Calculated properties

| Formula | Space group | System | Theory | Remark | Result |
|---|---|---|---|---|---|
| a-InGaZnO$_4$ | - | O atom (bonded to 3 In; 3.42 Å from the defect) at interstitial H (charge -1; as a hydroxyl; nearest metals In at 2.5 Å, In at 2.5 Å, In at 2.6 Å, Zn at 2.9 Å and Ga at 3.1 Å) | HSE06 on r²SCAN geometries | such values missed their lab check; a learned potential made the glass; metals trap two of the electrons, and in HSE06 such forms are almost never as stable as charge +1; includes a lasting rearrangement of the glass | C_Q (e²qQ/h) of ¹⁷O 5.45 MHz |
| a-In$_2$O$_3$ | - | In atom (bonded to 5 O; 3.29 Å from the defect) at interstitial H (charge -1; as a hydroxyl; nearest metals In at 2.6 Å, In at 2.7 Å, In at 2.7 Å, In at 3.2 Å and In at 3.2 Å) | r2SCAN | not checked against measurements; a learned potential made the glass; it may ionize in a larger cell; metals trap two of the electrons, and in HSE06 such forms are almost never as stable as charge +1; includes a lasting rearrangement of the glass; without the cell's charged background, about 0.2 eV higher per unit of positive charge; with the core hole its sign may differ | initial-state indium 1s core-electron binding energy minus its mean value in the film without defects -0.02 eV; In 1s binding energy shift in the initial-state approximation, relative to the same atom without the defect 0.06 eV |
| HfCo$_2$Si$_2$ | I4/mmm, no. 139 | - | r2SCAN | not checked against measurements | EPC constant λ 0.222; electron–phonon transport coupling parameter λ$_{tr}$ for current along a 0.250; c-axis transport electron–phonon coupling constant 0.231; logarithmically averaged phonon energy ħω_log 21.5 meV |
| GaN (gallium mononitride) | - | Na$_{\mathrm{Ga}}$, N↑ − N↓ equivalent to 2 μB at q = 0 and 1 μB at q = -1 | HISS | this method missed its lab check | charge-state transition level (0/-) referenced to the VBM 1.25 eV; charge-state transition level (0/-) under the CBM 2.81 eV |
| the reaction Ti(N(CH3)2)4(g) + 7/2 [AlH(CH3)2]2(g) → TiAl2(s) + 4 Al(N(CH3)2)(CH3)2(g) + AlH2(CH3)(g) + 5 CH4(g) | - | - | CCSD(T) with measured sublimation enthalpies and rev-vdW-DF2's formation energy of the solid | - | ΔH_298K for the reaction -1.19 eV |
| S_Ti in γ-TiAl(110) (Al termination, site depth 1.3 Å) | - | indices given with respect to the four-atom unit cell | BEEF-vdW on rescaled rev-vdW-DF2 geometries | the same calculation in rev-vdW-DF2 missed its lab check on pure metals | substitution energy ΔE$_{sub}$ (S reservoir: H$_2$S gas minus H$_2$, Ti reservoir: solid Ti) 0.00 eV; solute segregation energy (zero at the corresponding site 4.2 Å deep, negative where this site is more stable) -0.43 eV |
| the reaction Ru(Me-amd)2(CO)2* + H* → Ru(Me-amd)(CO)2* + HMe-amd* on Ru(10-15) | - | HMe-amd: N,N'-dimethylacetamidine, Me-amd: N,N'-dimethylacetamidinate | RPBE//rev-vdW-DF2 | this method puts whole depositions too far uphill | ΔE$_{rxn}$ (species adsorbed separately) -1.45 eV |
| β-Si3N4(0001) with 6.0 OH and 6.0 NH per nm², carrying the product of O-H* + MoCl5 → O-MoCl4* + HCl | - | H2 adsorbed, lateral cell area 1.50 nm², under 10 Pa of gas | transition-state theory on HSE06-D3(BJ)//r²SCAN+rVV10 | not checked against measurements; the precursor's own reaction is doubtful; the slab has a lower form | log10 of the equilibrium site occupancy (fraction of sites) by the intact molecule at 250 °C, neglecting reactions -6.8 |
| gaseous YMe2⁻ | - | singlet, anion of: dimethylyttrium | ωB97M-V//ωB97X-D3(BJ) | - | singlet-to-triplet electronic energy change 0.76 eV |
| α-aluminum(III) oxide | R-3c, no. 167 | N$_{\mathrm{O}}$-C$_{\mathrm{O}}$ pair, charge 0, spin 1/2, about C1 symmetry, nucleus: Al with 5 O at 1.84 to 2.01 Å and 1 N at 1.92 Å, 2.81 Å from the atom with the most spin | PBEsol on HSE06 geometries | the isotropic part lacks core polarization | a$_{iso}$(²⁷Al) 70.8 MHz; b(²⁷Al) = (A$_∥$ − A$_{iso}$)/2 4.21 MHz |
| amorphous In-Zn oxide (In:Zn = 2:1) | - | O atom (neighbours In at 2.19 Å (which has 6 O), Zn at 2.21 Å (4 O), In at 2.24 Å (5 O), In at 2.27 Å (6 O), In at 2.41 Å (4 O); 2.98 Å from the defect) at an O vacancy (charge +1; the missing O was bonded to 3 In and 1 Zn; nearest metals In at 1.8 Å, In at 2.2 Å, Zn at 2.2 Å, In at 2.8 Å and In at 3.6 Å) | HSE06 on r²SCAN geometries | not checked against measurements; a learned potential made the glass; it may ionize in a larger cell; this form is never the stable one in HSE06 | contact hyperfine parameter for O-17 -77.0 MHz; ¹⁷O HFC tensor principal value of least magnitude -65.0 MHz; principal ¹⁷O HFCC (middle in magnitude) -66.0 MHz; largest-magnitude principal value of the ¹⁷O hyperfine tensor -100 MHz |
| In–O bond cleavage in In(OH)$_2$(H$_2$O)-OIn(OH)$_2$(H$_2$O) (a cluster model of In$_2$O$_3$) by H$_2$O$_2$ in aqueous solution with the reagent's O–O bond left intact | - | microsolvated by 3 extra waters, 1 mol/L etchant, metal binds the entering ligand first | LC-ωPBE-D3(BJ)/SMD//B3LYP-D4 | this method missed its lab check; the change with temperature is unreliable; the metal has fewer neighbors than in many solids, so may react far more easily than its film; the metal may hold too few waters; ωB97M-V's barriers on metals are below measured ones; forms with a further bridge, which can be much lower, were left out | common logarithm of the transition-state theory (TST) rate per bond per second in 1 molar etchant at 80 °C 6.9 |